Simulation summary

| Formula | Space group | Method | Remark | Formation energy referenced to the Cc phases of Li$_2$GeS$_3$ and Li$_2$GeSe$_3$ [meV per atom] |
|---|---|---|---|---|
| ordered Li$_2$GeSe$_{2.5}$S$_{0.5}$ | P1 | AM05 | doubtful: it includes the strain energy of another functional's geometry | 10.16 |